At the PBEsol level, monoclinic Li2CdSnS3Se (Cm) shows a static relative permittivity of 8.6.

At the PBEsol level, Rb3WO3F3 (R3) (on the lattice of K3WO3F3) shows a static relative permittivity of 6.7.